First-principles data

α-aluminium oxide [R-3c], (Ga(Al) + C(O)) complex, charge -1, spin 1/2, about C1 symmetry by HSE06 -> net spin on all the Al atoms 0.09 electrons, net spin on all the C atoms 0.73 electrons, net spin on all the Ga atoms 0.02 electrons, net spin on all the O atoms 0.16 electrons